Q: What does HSE06 give for B on C's site next to vanadium (V, which isn't a vacancy) on Si's site in 4H-SiC (space group P63mc) (4H polytype, charge -1, spin 1/2, on the quasi-cubic site of C and the quasi-cubic site of Si, about Cs symmetry, nucleus: Si with 4 C at 1.86 to 1.90 Å, 3.0 Å from the atom with the most spin, mean of 2 alike) (remark: a mean over unlike nuclei or directions; sensitive to the k-mesh)?
A: The spin-up minus spin-down electron count in the atom's Voronoi cell is 0.007 electrons, the Ns↑ − Ns↓ in the atom's PAW sphere is 0.003 electrons and the p-orbital spin population in the atom's PAW sphere is 0.003 electrons.